{"formula": "Ba6Re2ON6", "sg": "R-3", "xc": "r2SCAN", "atomic volume [Å³/atom]": 22.2}
{"formula": "O3TiV", "sg": "R3c, no. 161", "xc": "r2SCAN", "B_0 [GPa]": 213}
{"formula": "CeMn2Si2", "sg": "I4/mmm, no. 139", "xc": "r2SCAN", "enthalpy of formation [eV/atom]": -0.61}
{"formula": "GeMn5Si2", "sg": "Amm2, no. 38", "xc": "PBEsol+DMFT at 600 K with a fixed double counting", "magnetic-ion character at the poorer band edge in DMFT, set to 0 if gapless or if a wide band determines the gap [%]": 0.00, "average long-lived magnetic moment of the Mn atoms from DMFT [μ_B]": 2.28}